compound; space group; system; method; remark; result; expt.
CdZnTe2; P-4m2; +1.6% uniaxial strain along [001]; GGA-PBE; doubtful; low-frequency dielectric constant 13; -
rock-salt columbium carbide; -; -; GGA-PBEsol; -; "ρ_calc 7.909 g/cm³; ⟨dNN⟩ 2.225 Å; a 4.450 Å; mean distance d_avg of the 6 nearest atoms from the Nb site 2.225 Å"; density = 7.82 g/cm³ (cubic, 298 K), a = 4.461 Å (γ, fcc (rock-salt))
3R-tungsten(IV) sulfide; R3m; -0.8% [11-20] uniaxial strain; PBE+D3(BJ); -; "a 3.155 Å; c 18.14 Å; ρ_calc 7.942 g/cm³; ⟨dNN⟩ 2.403 Å; shortest W nearest-neighbour distance 2.403 Å; longest center-to-vertex distance in the W coordination polyhedron 2.410 Å"; unstrained WS2 (3R, R3m): a = 3.16, c = 18.45 Å, density = 7.73 g/cm³
W2Se3Te; -; sheet; GGA-PBE; -; "⟨dNN⟩ 2.580 Å; vertical distance between the top and bottom atoms 3.571 Å; a 3.380 Å; b 5.841 Å; mean distance d_avg of the 6 nearest atoms from the W site 2.599 Å"; -
Bi6TeSe5; P3m1; -1.5% biaxial strain in the (0001) plane, other dimensions held; PBE+D3; -; "energy difference ΔE with respect to the unstrained lattice 4.656 meV per atom; mean in-plane normal stress in the tension-positive convention -1.668 GPa"; -
MgZnGeSb2; P-6m2; at 0.5 GPa; MACE-MPA-0 (machine-learned potential); -; volume per atom 27 A^3/atom; -
As2FeGaO6; R3; -; GGA-PBEsol; doubtful; reciprocal of the direction-averaged inverse hole effective mass 1.336 m₀; -
Ni3Zn2Ga; P4/mmm; -; GGA-PBE; -; "a 2.786 Å; c 9.456 Å; ρ_calc 8.522 g/cm³; ⟨dNN⟩ 2.508 Å"; -
wurtzite cadmium monosulfide; P6_3mc; +2% [11-20] uniaxial strain; PBE+D3(BJ); -; "energy difference ΔE with respect to the unstrained lattice 1.357 meV per atom; uniaxial stress (tension positive) 0.862 GPa"; -
WMoS2Se2; Pm; (001) biaxial strain, ε = -1%; PET-OMAD-S+D3(BJ) (machine-learned potential); -; volume per atom 17 A^3/atom; -
RuNiGe2; P4/mmm; -; PET-OMat-S (machine-learned potential); -; volume per atom 14 A^3/atom; -
Sr2ZrNbO6; P4/mmm; under 2 GPa; GGA-PBEsol; -; near-Fermi-level density of states (DOS, window half-width ≈ 0.2 eV) 0.220 states/eV per atom; -